YZn$_5$ in No. 194 was studied in r2SCAN meta-GGA, where its nearest neighbours (Zn–Zn) equals 2.47 Å and its nearest neighbours (Y–Zn) equals 3.03 Å.